First-principles data

[rev-vdW-DF2] the reaction CH3CC* → CH2CC* + H* on Mo(111) (remark: this method missed its lab check): E_TS − E_IS, with the adsorbed reactant as initial state = 0.41 eV
[r2SCAN+rVV10//rev-vdW-DF2] reaction Ru(CH3)Cp(CO)2* → Ru(CH3)(CO)2* + (Cp)* on Ru(0001) (remark: the same calculation in rev-vdW-DF2 missed its lab check; it probably has a faster way to split; DFT didn't follow the whole path): E_TS − E_IS, with the adsorbed reactant as initial state = 0.82 eV, E_TS − E(gas-phase reactant) = -2.52 eV